Q: What does RPBE//rev-vdW-DF2 give for the reaction CH3NH2* → CH2NH2* + H* on Mo(321) (remark: not checked against measurements)?
A: The ΔE of reaction with adsorbates at infinite separation is -0.58 eV.

Q: What does optB88-vdW//r²SCAN+rVV10 give for the reaction [C4H9S]* + MoCl5 → Cl* + [C4H9S]MoCl4 at a full inhibitor layer of butanethiol (bound by BuSH → C4H9S* + H*; 5.1 per nm²) on bare C54-phase TiSi₂(001) (1.57 nm² periodic slab model) (remark: not checked against measurements; other bonds change too; the slab has a lower form)?
A: The reaction energy with the products still adsorbed, referenced to the separated reactants is -1.77 eV and the ΔE_rxn (separated reactants → separated products) is 0.05 eV.

Q: What does rev-vdW-DF2 give for Pt(PF₃)* → Pt* + PF₃* on the Si-terminated PtSi(011) surface (b < a < c) (remark: this method puts whole depositions too far uphill)?
A: The ΔE of reaction with adsorbates at infinite separation is 1.43 eV.

Task: estimate the r²SCAN+rVV10//rev-vdW-DF2 result for the elementary step AlHBr₂* + * → AlBr₂* + H* on W(110) (remark: this method puts whole depositions too far uphill; a bond is so stretched that an adsorbate may be little more than its pieces).
Answer: ΔE of reaction with adsorbates at infinite separation -0.53 eV

Q: What does optB88-vdW//rev-vdW-DF2 give for the reaction AlH2(iPr-amd)* → AlH(iPr-amd)* + H* on Al-terminated θ-CuAl2(001) (iPr-amd: N,N'-diisopropylacetamidinate) (remark: this method puts whole depositions too far uphill)?
A: The ΔE of reaction with adsorbates at infinite separation is 0.11 eV.

Q: What does optB88-vdW//rev-vdW-DF2 give for the elementary step CH₂NH₂* + * → CH₂* + NH₂* on Ru(10-15) (remark: not checked against measurements)?
A: The ΔE of reaction with adsorbates at infinite separation is -0.52 eV.

Task: estimate the r²SCAN+rVV10//rev-vdW-DF2 result for the decomposition of chemisorbed or physisorbed AlHCl to surface-bound AlH and Cl on Al/Ir-terminated IrAl(110) (remark: this method puts whole depositions too far uphill; a bond is so stretched that an adsorbate may be little more than its pieces).
Answer: ΔE of reaction with adsorbates at infinite separation 1.15 eV

Q: What does RPBE//rev-vdW-DF2 give for the elementary step Ti(CH₃)I₃* → TiI₃* + CH₃* on Al-terminated γ-phase TiAl(110) (remark: this method puts whole depositions too far uphill)?
A: The ΔE of reaction with adsorbates at infinite separation is -0.03 eV.

Q: What does RPBE//rev-vdW-DF2 give for the splitting of surface-bound CHOH into surface-bound HCO and one hydrogen adatom on the (001) face of beta-Mo₂N terminated by molybdenum and nitrogen (remark: not checked against measurements; the program warned about an electronic state)?
A: The ΔE of reaction with adsorbates at infinite separation is -0.95 eV.

Task: estimate the RPBE//r²SCAN+rVV10 result for the reaction H* + H* → H2(g) (recombinative desorption) with one atom from each of two neighbouring top atoms that aren't dimerised (GeH-H and GeH-H) on H-covered Si(001)-2×1, with its top three layers of Ge (2.36 nm² simulation cell) (remark: not checked against measurements).
Answer: overall reaction energy, products separated -0.36 eV, reaction energy ΔE before by-product desorption, products adsorbed -0.34 eV and product desorption energy -0.02 eV

Q: What does RPBE//rev-vdW-DF2 give for CH₂N* → HCN* + H* on the Al-terminated RuAl(100) surface (remark: not checked against measurements)?
A: The ΔE of reaction with adsorbates at infinite separation is 0.64 eV.

Task: estimate the rev-vdW-DF2 result for the reaction AlH(EtCp)* → AlH* + (EtCp)* on Al/Co-terminated CoAl(110) (remark: this method puts whole depositions too far uphill).
Answer: ΔE of reaction with adsorbates at infinite separation 0.05 eV

Q: What does RPBE//rev-vdW-DF2 give for SiClI* → SiCl* + I* on the Si-terminated TaSi₂(10-12) surface (remark: not checked against measurements; the surface itself rearranges)?
A: The ΔE of reaction with adsorbates at infinite separation is -0.72 eV.

Q: What does r²SCAN+rVV10//rev-vdW-DF2 give for the step in which adsorbed AlH(CH₃)₂Cl and adsorbed TaCl₄ react to give adsorbed Al(CH₃)₂Cl and adsorbed TaHCl₄ on Al-terminated Al₃Ta(110) (remark: this method puts whole depositions too far uphill; the program warned about an electronic state)?
A: The ΔE of reaction with adsorbates at infinite separation is 0.07 eV.

Q: What does optB88-vdW//rev-vdW-DF2 give for the reaction AlH2(Me-amd)* → AlH(Me-amd)* + H* on Al/Ni-terminated NiAl(110) (Me-amd: N,N'-dimethylacetamidinate) (remark: this method puts whole depositions too far uphill)?
A: The ΔE of reaction with adsorbates at infinite separation is -0.15 eV.

Q: What does optB88-vdW//rev-vdW-DF2 give for the elementary step Ir(C₂H₅)(CO)₃* + * → Ir(CO)₃* + C₂H₅* on Ir(111) (remark: this method puts whole depositions too far uphill; a ligand is bound by another atom than usual)?
A: The ΔE of reaction with adsorbates at infinite separation is -0.14 eV.

Q: What does optB88-vdW//r²SCAN+rVV10 give for the reaction [C2H3O2]* + HfCpCl3 → Cl* + [C2H3O2]Hf(C5H5)Cl2 (HfCpCl3 = trichloro(cyclopentadienyl)hafnium) at a full inhibitor layer of acetic acid (bound by AcOH + NH2* → C2H3O2* + NH3; 4.3 per nm²) on amorphous Si3N4 with 4.3 NH2 and 4.3 NH per nm² (1.16 nm² cell) (remark: not checked against measurements; its edge-sharing tetrahedra may be unusually reactive; one patch of a glass that a learned potential made; the slab has a lower form)?
A: The ΔE_rxn (separated reactants → separated products) is 0.29 eV.

Task: estimate the rev-vdW-DF2 result for the reaction CHC* + O* → C2* + OH* on the Ni(111) surface (remark: not checked against measurements).
Answer: ΔE of reaction with adsorbates at infinite separation 0.73 eV

Q: What does r²SCAN+rVV10//rev-vdW-DF2 give for the decomposition of surface-bound Al(C₂H₅)₃I to surface-bound Al(C₂H₅)₂I and C₂H₅ on aluminum-terminated Al₃Ti(110) (remark: this method puts whole depositions too far uphill)?
A: The ΔE of reaction with adsorbates at infinite separation is -0.26 eV.

Q: What does r²SCAN+rVV10//rev-vdW-DF2 give for the surface reaction Si₂Cl₆* → SiCl₂SiCl₃* + Cl* on the Si-terminated IrSi(011) surface (axes b < a < c) (remark: not checked against measurements)?
A: The ΔE of reaction with adsorbates at infinite separation is -2.12 eV.

Task: estimate the rev-vdW-DF2//r²SCAN+rVV10 result for the reaction CH3* + H* → CH4(g) (recombinative desorption) at an atom of a step's edge and a top atom bonded to it (Si-CH3 and C-H) on otherwise H-covered 4H-SiC(000-1) with bilayer steps (2.62 nm² cell) (remark: not checked against measurements).
Answer: overall reaction energy, products separated 2.41 eV, reaction energy ΔE before by-product desorption, products adsorbed 2.24 eV and product desorption energy 0.17 eV

Task: estimate the optB88-vdW//rev-vdW-DF2 result for the reaction cyclo[CH(SiCl)CHCHCHCH]* → cyclo[CH(Si)CHCHCHCH]* + Cl* on Mo/Si-terminated tetragonal MoSi2(110) (remark: not checked against measurements).
Answer: ΔE of reaction with adsorbates at infinite separation 0.10 eV

Task: estimate the ωB97M-V//r²SCAN+rVV10 result for the reaction [C5HF6O2]* + MoO2Cl2 → Cl* + [C5HF6O2]MoO2Cl at a full inhibitor layer of hexafluoroacetylacetone (enol) (bound by Hhfac + OH* → C5HO2F6* + H2O; 2.7 per nm²), less one molecule per cell, on a-Al₂O₃ slab with 7.2 surface OH per nm² (1.11 nm² periodic slab model) (remark: not checked against measurements; one patch of a glass that a learned potential made; the slab has a lower form).
Answer: ΔE_rxn (separated reactants → separated products) 1.02 eV

Q: What does optB88-vdW//rev-vdW-DF2 give for the conversion of adsorbed AlH₃I and adsorbed ScI₂ into adsorbed AlH₂I and adsorbed ScHI₂ on Al/Sc-terminated Al₃Sc(111) (remark: this method puts whole depositions too far uphill; a pose with a barely broken bond is lower)?
A: The ΔE of reaction with adsorbates at infinite separation is -0.73 eV.

Task: estimate the HSE06-D3(BJ)//r²SCAN+rVV10 result for the reaction Cl* + H* → HCl(g) (recombinative desorption; both atoms leave one Ge atom) with both atoms from the first of two neighbouring top atoms that aren't dimerised (GeH-Cl and GeH-H) on Ge(001)-2×1:H (otherwise fully H-covered) at +1.5% in-plane strain (2.64 nm² simulation cell) (remark: not checked against measurements).
Answer: overall reaction energy, products separated 1.53 eV, reaction energy ΔE before by-product desorption, products adsorbed 1.26 eV and product desorption energy 0.27 eV

Task: estimate the PBE0-D3(BJ) on r²SCAN+rVV10 geometries result for the reaction Si-CH3 + HF → Si-F + CH4 of one molecule with one Si-CH3 bond in a-SiC:H with 42 at.% H (modeled as Si₄₀C₄₄H₆₀) (min. found across such bonds) (remark: the same calculation in r2SCAN+rVV10 missed its lab check on reaction energies; the glass is a bond-switching model).
Answer: energy change on reaction (starting from the free gas and the empty glass, by-product lost to the gas phase, negative if energetically favoured) -1.68 eV

Task: estimate the RPBE//r²SCAN+rVV10 result for the reaction O-H* + O-TiCl3* → (O)2TiCl2* + HCl (later ligand exchange; following O-H* + TiCl4 → O-TiCl3* + HCl; the grafted Ti is bonded to one O and one OH of the surface) on hydroxylated anatase TiO₂(001) with 4.7 terminal OH/nm² (1.28 nm² simulation cell) (remark: not checked against measurements).
Answer: overall reaction energy, products separated -0.58 eV, reaction energy ΔE before by-product desorption, products adsorbed -0.50 eV and product desorption energy -0.08 eV

Q: What does rev-vdW-DF2 on r²SCAN+rVV10 geometries give for the reaction Ga-O + HF → Ga-F + H-O of one molecule with one Ga-O bond in InGaZnO₄ glass (one site chosen for a low-lying TS, bond length 1.91 Å, attacked Ga neighbors: 5 O, leaving O neighbors: 2 Ga + 1 In, angles to the bond: 104°, 105°) (remark: the same calculation in r2SCAN+rVV10 missed its lab check on reaction energies; a learned potential made the glass; other bonds change too; the search is unsure in glasses with a metal; the molecule falls apart with no barrier)?
A: The ΔE_r with respect to the isolated gas molecule and the empty glass host (exothermic if < 0) is -0.92 eV.

Q: What does rev-vdW-DF2//r²SCAN+rVV10 give for the reaction O-H* + AlCl3 → O-AlCl2* + HCl at a full inhibitor layer of (dimethylamino)trimethylsilane (bound by SiMe3(NMe2) + H* → SiC3H9* + C2H7N; 0.7 per nm²) on methyl-functionalized amorphous SiO₂ (model of SiOCH) with 2.8 Si-CH₃/nm² and 1.4 OH/nm² (1.45 nm² periodic slab model) (remark: not checked against measurements; one patch of a glass that a learned potential made; the slab may have a lower form)?
A: The ΔE_rxn (separated reactants → separated products) is 0.65 eV.

Q: What does RPBE//r²SCAN+rVV10 give for the etch step *NbCl + *Cl → NbCl2(g) (the Nb is an adatom, and takes Cl from the terrace) on Nb(110) whose terrace holds 0.8 Cl atoms per nm² (in-plane supercell area: 1.23 nm2) (remark: not checked against measurements; its electronic state is in doubt)?
A: The E_rxn to the adsorbed product state is 0.06 eV.

Task: estimate the optB88-vdW//rev-vdW-DF2 result for the reaction Ti(N(CH3)2)2* + H* → Ti(N(CH3)2)* + HN(CH3)2* on Si/Ti-terminated Ti5Si3(0001) (remark: this method puts whole depositions too far uphill; the program warned about an electronic state).
Answer: ΔE of reaction with adsorbates at infinite separation 1.60 eV

Q: What does r²SCAN+rVV10//rev-vdW-DF2 give for the reaction C2H4* → 2 CH2* on Sc/Si-terminated ScSi(010) (axes c < a < b) (remark: not checked against measurements; the program warned about an electronic state)?
A: The ΔE of reaction with adsorbates at infinite separation is 0.82 eV.